formula & space group & method & formation energy [eV per atom] & experiment \\
\hline
A-site-ordered perovskite YCu3Mn4O12 & - & r²SCAN+U & -1.9 & - \\
V5Al4 & I4/mmm & r2SCAN & -0.2 & - \\
Ba2Cu2TeSF2 & P4mm, tetragonal & r2SCAN & -2.2 & - \\
Ti5MoFe4 & P4/mmm, tetragonal & r2SCAN & -0.2 & - \\
AgGaTe2 & R3m, rhombohedral & r²SCAN+rVV10 & -0.2 & AgGaTe2 (I-42d): formation enthalpy -119.6 kJ/mol (298 K, EMF) \\
BaSr2CrF8 & P-1, triclinic & r²SCAN+U & -3.8 & - \\
TiNb2S6 & C2/m, monoclinic & r²SCAN+rVV10 & -1.3 & - \\
NbPd6Sb & P4/mmm, tetragonal & r2SCAN & -0.4 & - \\
BaNiZn & Pnma, orthorhombic & r2SCAN & -0.1 & - \\
CeBi2NpO8 & P-1 & r2SCAN & -2.4 & - \\
Dy3CoAlS7 & P63, hexagonal & r2SCAN & -1.8 & - \\
Sr2LaIrO6 & C2/m, monoclinic & r2SCAN & -2.5 & - \\